Simulation summary

DFT-r2SCAN run on SiO2/4H-SiC(1-100) interface with one nearby Si atom replaced by C, 1.3 Å into the 4H-SiC from interface 2, at a site bonded to 3 C + 1 O (remark: one site in one model; shallow levels aren't counted) finished: charge state stable throughout the bandgap of 4H-SiC = 0.00 e
HISS run on near-interface V_O(F)_2 defect in the Al2O3/4H-SiC(0001) stack, 0.8 Å into the amorphous Al2O3 from interface 1, the Si face, (0001), of 4H-SiC against Al2O3 (remark: one site in one model; shallow levels aren't counted; includes a wider rearrangement of the stack) finished: charge state stable throughout the bandgap of 4H-SiC = 0.00 e